DFT results

- Na8Se3O (space group Pm-3m): PET-OMAD-S (machine-learned potential) (remark: doubtful: the cell and its end members may not have kept one structure) energy of mixing from Na2Se and Na2O in the Fm-3m structure 64.61 meV/atom